Simulation summary

Formula & Case & Functional & Remark & Lower bound on the uptake rate on Mo(110) relative to that on SiO$_{2}$ at 250 °C, as log10 & Lower bound on the uptake rate on Mo(110) relative to that on SiO$_{2}$ at 350 °C, as log10 & log10(uptake rate on Mo(110) / uptake rate on SiO$_{2}$) at 250 °C, upper limit & log10(uptake rate on Mo(110) / uptake rate on SiO$_{2}$) at 350 °C, upper limit \\
\hline
bare Mo(110) versus amorphous SiO2 with 4.1 OH per nm² & initial uptake of tricarbonyl(trimethylenemethane)ruthenium after the inhibitor pyridine (100 Pa; a full layer wherever it stays), precursor at 10 Pa & transition-state theory on r²SCAN+rVV10 (no better than guessing on published processes) & this method missed its lab check on sticking probabilities; first steps on ideal surfaces, not a film's selectivity; one patch of a glass that a learned potential made; the limits are for a further step that takes 1 s or no time; the reference surface relaxed to a lower form; the slab has a lower form; this approach missed its lab check on selectivity; uptake on Mo(110) may be too high & -15.8 & -13.5 & -14.3 & -10.2 \\